First-principles data

TeAsBr (P3m1, trigonal); rev-vdW-DF2; bulk modulus 29 GPa
Zn3Se2Te (P31m); PET-OMAD-S (machine-learned potential); bulk modulus 56 GPa